Computed values

Crystal & Space group & System & Functional & Remark & Highest Γ-point phonon frequency [1/cm] & experimental value \\
\hline
CsRb$_{2}$YI$_{6}$ & R3 & - & DFT-r2SCAN & without LO-TO splitting & 153 & - \\
RbNaZnS$_{2}$ & C2/c & applied [010]–[100] shear of +1.8% & DFT-PBEsol & without LO-TO splitting & 326 & - \\
InAl$_{5}$As$_{3}$Sb$_{3}$ & P3m1 & -1% isotropic strain within the (11$\bar{2}$0) plane & PET-OMAD-S (machine-learned potential) & without LO-TO splitting & 361 & - \\
K$_{2}$BiIO$_{6}$ & Fm$\bar{3}$m & - & DFT (LDA) & without LO-TO splitting & 646 & - \\
Ta2MoWC2 & P3m1 & - & DFT-PBEsol & without LO-TO splitting & 681 & - \\
GaTaSe$_{4}$ & P2/c & with the lattice vectors of InTaSe$_{4}$ & DFT-PBEsol & doubtful: differences from other cells or methods may come from unequal k-meshes, smearings or other settings; without LO-TO splitting & 241 & - \\
Mo$_{2}$SSe$_{2}$Te & P3m1 & - & rVV10 & without LO-TO splitting & 340 & - \\
Pd4S & P-421c & - & DFT-PBEsol & without LO-TO splitting & 326 & - \\
ScRuCoP$_{2}$ & I$\bar{4}$m2 & - & DFT-PBEsol & without LO-TO splitting & 521 & - \\
trigonal Se & P3$_{1}$21 & -2.25% isotropic strain within the (10$\bar{1}$0) plane & vdW-DF2 & without LO-TO splitting & 200 & unstrained Se (trigonal, P3121): highest zone-centre phonon = 29.5 meV (A1 mode, Raman) \\
VInO$_{3}$ & R$\bar{3}$ & - & DFT-r2SCAN & without LO-TO splitting & 636 & - \\
Nb4Ni & Fmmm & at 8 GPa & DFT-PBEsol & without LO-TO splitting & 269 & - \\